Computed values

bare Cu(111), reaction [C6H6N]* + AlHMe2 → Me* + [C6H6N]AlHMe (AlHMe2 = hydridodimethylaluminium) at a full inhibitor layer of aniline (bound by aniline → C6H6N* + ½ H2; 5.4 per nm²), 1.48 nm² cell, gas at 10 Pa by transition-state theory on optB88-vdW//r2SCAN+rVV10 (remark: not checked against measurements; a lower path may exist; an inhibitor lifts off the surface, over an unknown barrier; from a constrained structure, not a true saddle; includes a rearrangement of the surface; its electronic state is in doubt; the final products' energy is unknown; the top may be a constrained point on the way into the layer; with estimated vibrations) => log10 of the net rate per site in s⁻¹, ignoring competing reactions (150 °C) -38.3, log10 of the net rate per site in s⁻¹, ignoring competing reactions (250 °C) -30.8, log10 of the net rate per site in s⁻¹, ignoring competing reactions (350 °C) -25.7
bare a-HfO2, reaction Mo(CO)6 → MoC6O6* (in which its C bonds to the surface's O), lateral cell area 1.19 nm², under 10 Pa of gas by transition-state theory on ωB97M-V//r2SCAN+rVV10 (remark: r2SCAN+rVV10 missed its lab check on sticking probabilities; one patch of a glass that a learned potential made; the product can fall back, so it assumes a further step that takes 1 s) => log10 of the net rate per site in s⁻¹, ignoring competing reactions (150 °C) -1.2, log10 of the net rate per site in s⁻¹, ignoring competing reactions (250 °C) -3.7, log10 of the net rate per site in s⁻¹, ignoring competing reactions (350 °C) -5.5, log10 of the net rate per site in s⁻¹, ignoring competing reactions (450 °C) -6.7